* amorphous InGaZnO_x (In/Ga/Zn molar ratio 3/1/2), O atom (neighbours Ga at 1.93 Å (which has 4 O), Zn at 1.98 Å (4 O), In at 2.27 Å (5 O), In at 2.31 Å (6 O); 2.77 Å from the defect) at an O vacancy (charge +2; the missing O was bonded to 2 In, 1 Ga and 1 Zn; nearest metals In at 1.9 Å, Ga at 2.0 Å, In at 2.6 Å, In at 2.9 Å and Zn at 3.2 Å): r2SCAN with half a core hole (remark: such values missed their lab check; a learned potential made the glass; includes a lasting rearrangement of the glass) O K-edge XAS onset shift vs. the same atom in the defect-free structure 0.04 eV, defect-induced shift of the same atom's O K-edge absorption centroid -0.09 eV
* low-density amorphous InGaZnO4 (4.75 g/cm³), O atom (of those within 4 Å) whose 1s level changes most at an O vacancy (charge 0): r2SCAN with half a core hole (remark: such values missed their lab check; a learned potential made the glass; some sites aren't minima in HSE06; some sites include a lasting rearrangement of the glass) ΔE_onset at the O K absorption edge (same atom, with defect minus without), mean over the 5 sites with 2 In + 1 Ga coordination -0.37 eV, ΔE_onset at the O K absorption edge (same atom, with defect minus without), mean over the 5 sites with 2 In + 1 Zn coordination -0.52 eV, O K-edge XAS onset shift versus the same atom in the defect-free cell, averaged over 6 sites with 1 In, 1 Ga and 1 Zn neighbours -0.65 eV, first-moment (centroid) shift ΔE of the O K-edge absorption versus the same atom in the defect-free host, mean for 32 sites -0.11 eV, O K-edge XANES centroid shift vs. the same atom without the defect (min of 32 sites) -0.53 eV, O K-edge XANES centroid shift vs. the same atom without the defect (max of 32 sites) 0.46 eV